Computed values

When bis(cyclopentadienyl)ruthenium adsorbed on a full inhibitor layer of aniline (bound by aniline → C6H6N* + ½ H2; 5.4 per nm²), less one molecule per cell, on clean Cu(111) surface (cell footprint 1.48 nm²) is calculated with transition-state theory on rev-vdW-DF2//r2SCAN+rVV10 (remark: not checked against measurements; with estimated vibrations), the Arrhenius activation energy of molecular desorption at 250 °C is 0.42 eV, the log10 of the rate constant for non-dissociative desorption in s⁻¹ at 150 °C is 11.2, the log10 of the rate constant for non-dissociative desorption in s⁻¹ at 250 °C is 12.2 and the log10 of the rate constant for non-dissociative desorption in s⁻¹ at 350 °C is 12.9. When an O atom (bonded to 1 C at 1.41 Å and 1 Si at 1.61 Å with an angle of 115°; 0.7 Å into the amorphous SiO2 from the interface) in a stack of SiO2 on diamond(111) is calculated with hybrid DFT (HSE06) (remark: one small model of the interface), the O IAO charge (ground state) is -0.66 e. When an O atom (bonded to 2 In and 1 Ga; 2.96 Å from the defect) at an O vacancy (charge 0; the missing O was bonded to 3 In and 1 Ga; nearest metals Ga at 1.4 Å, In at 1.8 Å, In at 2.3 Å, In at 2.9 Å and Ga at 3.7 Å) in amorphous mixed oxide of indium, gallium and zinc in the atomic proportions 3:2:1 is calculated with DFT (r2SCAN) (remark: not checked against measurements; a learned potential made the glass; the structure isn't a minimum in HSE06; with the core hole its sign may differ), the ΔE_B(O 1s, initial state) with respect to the pristine-film O average is 0.04 eV and the initial-state oxygen 1s core-electron binding energy minus that of the same atom without the defect is 0.11 eV. When an isolated pair of neutral Fe and Cs atoms (lowest electronic state found, relative to the separate atoms) is calculated with scalar-relativistic MP2 (remark: not checked against measurements), the interaction energy ΔE_int at 0.9 Å is 252.9 eV, the interaction energy ΔE_int at 1 Å is 155.0 eV, the interaction energy ΔE_int at 1.1 Å is 97.76 eV, the interaction energy ΔE_int at 1.2 Å is 63.27 eV, the interaction energy ΔE_int at 1.3 Å is 39.73 eV and the interaction energy ΔE_int at 2 Å is 2.104 eV. We ran r2SCAN+rVV10 on the P21/c monoclinic phase of Hf0.5Zr0.5O2 with Si dopants occupying 18.8% of cation sites (fully relaxed Hf13Zr13Si6O64 supercell, one special quasi-random structure) (remark: not checked against measurements; the monoclinic phase is strongly distorted) and found that its orientationally averaged ε_∞ is 4.47. We ran DFT (PBEsol) on tetragonal Hf0.5Zr0.5O2 (P42/nmc) (in-plane lattice fixed to the polar phase's (101) plane at -1% biaxial strain, most stable orientation of this phase, one Hf16Zr16O64 special quasirandom structure) (remark: not checked against measurements) and found that its shortest pseudocubic lattice parameter is 4.984 Å, its intermediate-length cell edge in the pseudocubic setting is 5.073 Å and its max(a_pc, b_pc, c_pc) is 5.183 Å. When the reaction Ru(dmbd)(CO)3 → Ru(dmbd)(CO)2* + CO (Ru(dmbd)(CO)3 = tricarbonyl(2,3-dimethylbutadiene)ruthenium) on amorphous Ta2O5 with 4.7 OH per nm² (1.27 nm² cell) is calculated with rev-vdW-DF2//r2SCAN+rVV10 (remark: r2SCAN+rVV10 missed its lab check on barriers; one patch of a glass that a learned potential made; other bonds change too; the slab has a lower form), the barrier height measured from the adsorbed state is 1.77 eV and the ΔE‡ relative to the separated reactants is 0.80 eV. We ran DFT (r2SCAN) on N diffusing interstitially in platinum [Fm-3m] (rate-limiting transition state for 3D diffusion, N adjacent to 4 Pt) (remark: run without spin, though r2SCAN would give the crystal moments; rough, from a coarse k-mesh) and found that its Ω_rel is 13.6 Å3. We ran DFT (r2SCAN) on a free-standing (0001) nanofilm (thickness 1.71 nm) of ruthenium metal [P6_3/mmc] (8 atomic layers thick, top surface covered by an ordered fluorine overlayer at 7.9 atoms nm⁻², T = 300 K, current ∥ [11-20]) (remark: not checked against measurements) and found that its Sharvin conductance per unit width is 28.6 G₀/nm, its area-specific ballistic conductance G_bal/A is 1.30 ×10¹⁵ S/m², its ballistic conductance per unit area normalised by its bulk value is 0.890, its conductivity ratio σ/σ_bulk assuming equal, constant relaxation times is 0.677 and its ballistic conductance ratio G/G_clean (same crystallographic direction) is 0.858. We ran ωB97M-V//ωB97X-D3(BJ) on gaseous ZrF⁻ (triplet, anion of: zirconium monofluoride) (remark: the singlet is spin-contaminated, so the true gap is probably about twice this) and found that its singlet–triplet electronic energy gap (E_S − E_T) is 0.31 eV. When a Zn atom (bonded to 4 O; 3.93 Å from the defect) at an O vacancy holding one H (charge -1; as H on metal; the missing O was bonded to 3 In and 1 Ga; nearest metals In at 2.1 Å, In at 2.3 Å, Ga at 2.4 Å, In at 2.6 Å and Ga at 3.7 Å) in amorphous InGaZnO4 is calculated with DFT (r2SCAN) (remark: such values missed their lab check; a learned potential made the glass; metals trap two of the electrons, and in HSE06 such forms are almost never as stable as charge +1), the ⁶⁷Zn NQCC (C_Q) is -17.9 MHz and the asymmetry parameter η of the electric field gradient tensor is 0.76. When Ir_2/NH-TiN(111) (full NH layer on the next N sites) (most stable configuration found, no reaction with the surface) is calculated with RPBE (remark: the same calculation in r2SCAN+rVV10 missed its lab check; rests on an intact structure that is metastable against reacting with the surface; an idealized termination), the average adatom–adatom binding energy per atom of the cluster, isolated-adatom reference (positive = attractive) is 0.62 eV, the energy to remove one atom from the cluster as an isolated adatom is 1.25 eV, the E_f/atom, referenced to the bulk metal is 3.54 eV and the per-atom atomization energy of the supported cluster, to free atoms and the bare surface is 2.99 eV. When a C atom (in C8H14HfNO; bonded to H, 2 C and Hf; one of 5 alike) of the adsorbed product of the step O-Hf(C5H5)(NMe2)2* + MeOH → O-Hf(C5H5)(NMe2)(OMe)* + HNMe2 (earlier: HfCp(NMe2)3 binds at O-H and loses NMe2 as HNMe2) on (101) face of alpha-cristobalite SiO2 carrying 4.9 hydroxyls per square nanometre as single silanols (adsorbed at a surface density of 0.61 × 10¹⁴ per cm²) is calculated with r2SCAN on r2SCAN+rVV10 geometries (remark: the product may have lower forms), the Bader charge on C in the ground state is -0.27 e, the Bader charge of C with the core hole (hole charge included) is -1.28 e, the extra electrons in the adsorbate's Bader volumes with the core hole relative to the ground state (overestimate of charge transfer) is 0.08 and the range of initial-state C 1s core-level shifts among like atoms (max − min) is 0.13 eV. We ran LAK with a full core hole on r2SCAN geometries on an O atom (neighbours Ga at 1.89 Å (which has 4 O), Zn at 1.97 Å (4 O), Ga at 2.01 Å (5 O), In at 2.23 Å (5 O); 3.13 Å from the defect) at an O vacancy (charge +2; the missing O was bonded to 2 In and 1 Zn; nearest metals In at 2.2 Å, In at 2.5 Å, Zn at 2.7 Å, Ga at 3.4 Å and Ga at 3.5 Å) in amorphous mixed oxide of indium, gallium and zinc in the atomic proportions 1:3:2 (convolved with a 1 eV broadening function, energies calibrated on the observed peak of ZnO) (remark: such values missed their lab check; a learned potential made the glass; includes a lasting rearrangement of the glass) and found that its X-ray absorption onset E_onset at the O K edge (0.25 Mb criterion) is 532.58 eV, its O K-edge XAS centroid (528–548 eV) is 538.62 eV, its position of the 1st of 2 absorption peaks at the O K edge is 535.3 eV and its E_peak (O K-edge XAS, 2nd of 2 peaks) is 540.6 eV. When a Ti atom occupying a Si lattice site (Ti_Si) in 4H-silicon carbide (4H polytype, charge -1, spin 1/2, on the quasi-cubic site of Si, about C1 symmetry, nucleus: Si with 4 C at 1.83 to 1.90 Å, 3.13 Å from the atom with the most spin) is calculated with PBEsol on HSE06 geometries (remark: not fully relaxed; sensitive to the k-mesh), the N↑ − N↓ in the atom's Voronoi cell is 0.008 electrons. When gaseous RhF(CO)3 (name: tricarbonylfluororhodium) is calculated with ωB97M-V//ωB97X-D3(BJ), the C(2p) character of the attached electron's orbital at the anion's equilibrium geometry is 37 %, the Rh(4d) character of the attached electron's orbital at the anion's equilibrium geometry is 25 %, the O(2p) character of the attached electron's orbital at the anion's equilibrium geometry is 15 %, the C(2s) character of the attached electron's orbital at the anion's equilibrium geometry is 10 %, the F(2p) character of the attached electron's orbital at the anion's equilibrium geometry is 6 % and the fraction of the relaxed anion's excess-electron orbital outside the occupied free-atom shells is 7 %. We ran optB88-vdW//rev-vdW-DF2 on Ta(CH3) adsorbed on Si-terminated TaSi2(10-12) (remark: the same calculation in rev-vdW-DF2 missed its lab check) and found that its formation energy relative to Ta(s), CH4(g) and H2(g) is 0.51 eV. We ran r2SCAN+rVV10 on an unsupported (112) nanosheet comprising 8 cationic layers of t-ZrO2 (P42/nmc) (Miller indices referred to a 3.6 × 3.6 × 5.2 Å cell, 3 HF adsorbed per 37 Å² surface cell on each side) (remark: not checked against measurements; it may have no barrier to the lower form; only metastable) and found that its surface stress σ_s parallel to the 5.08 Å side of the cell (+ tensile, − compressive) is -0.33 N/m, its tension-positive surface stress at right angles to the cell's 5.08 Å side is -0.23 N/m and its unsigned shear surface stress along the cell's 5.08 Å side is 0.55 N/m. When BF3 adsorbed on bare θ-TaN(0001), ending in Ta (coverage 1.12 per nm², intact) is calculated with rev-vdW-DF2 (remark: the surface is metastable, as it has a lower form), the shortest bond from adsorbate B to surface Ta is 2.51 Å. When the reaction CCCCC* → CCC* + C2* on Si-terminated IrSi(011) (axes b < a < c) is calculated with r2SCAN+rVV10//rev-vdW-DF2 (remark: the same calculation in rev-vdW-DF2 missed its lab check), the reaction barrier measured from the adsorbed reactant is 1.54 eV. We ran scalar-relativistic Hartree-Fock on the Si + Cl system (two neutral atoms in free space) (most stable electronic state found, E = 0 for the dissociated atoms) (remark: not checked against measurements) and found that its interaction energy ΔE_int at 1.5 Å is 4.222 eV, its interaction energy ΔE_int at 1.6 Å is 1.005 eV and its interaction energy ΔE_int at 1.8 Å is -2.127 eV. We ran DD-PBE0 on N_O in amorphous In-Ga-Zn-O (In:Ga:Zn = 1:1:4) (fourfold O site in the pristine host, with Ga at 1.84 Å, Zn at 1.99 and 2.25 Å, and In at 2.18 Å) (remark: a learned potential made the glass; not checked against measurements, and a related check on crystals missed; a single hole may be bound too weakly; one site in one model) and found that its E_c − ε(1+/0) is 1.71 eV, its E_c − ε(0/1-) is 1.38 eV, its ε(1+/0) − E_v is 1.53 eV and its ε(0/1-) − E_v is 1.86 eV. We ran dielectric-dependent range-separated hybrid r2SCAN on Si_Sn in free-standing monolayer 1T-SnSe2 (remark: a further charge may be stable) and found that its lowest-energy charge state for a mid-gap Fermi level is 0.00 e, its most positive stable charge state is 2 e and its minimum stable defect charge q_min is 0.00 e. We ran PBEsol + Boltzmann transport with a constant mean free path on LaRhGe2 [Cmcm] (r2SCAN cell and atomic positions, with b > a > c) (remark: the same calculation in r2SCAN missed its lab check; a component's sign depends on the scattering that is assumed; so anisotropic that a polycrystal's value can lie far from the mean) and found that its low-field ordinary Hall constant at 295 K for a field applied along the a direction (positive if hole-like) is 4.15 ×10⁻¹⁰ m³/C, its normal Hall coefficient at 295 K (low field along b, negative for n-type conduction) is -0.515 ×10⁻¹⁰ m³/C, its ordinary Hall coefficient R_0 in the low-field limit (T = 295 K, H ∥ c, negative for electrons) is 2.35 ×10⁻¹⁰ m³/C and its directionally averaged low-field Hall coefficient R_0 at T = 295 K is 2.00 ×10⁻¹⁰ m³/C.